We ran DFT-r2SCAN on brittle cleavage along a (10-10) sheet of Zn solutes occupying Al lattice sites in AlN (P6_3mc) (WZ phase, Zn coverage of the plane 1.62 nm⁻² = 1 per 4 primitive surface cells, cell charge q = 0, interlayer distance at the cut 1.79 Å, both surfaces Al–N terminated) (remark: not checked against measurements; may depend on the slab's thickness) and found that its change in the relaxed work of separation per Zn atom (its segregation energy from the crystal to the new surface, negative if it embrittles) is -1.57 eV, its relative change in the relaxed work of separation (from the pure crystal's) is -8.4 % and its relaxed work of separation (both faces together) is 4.44 J/m².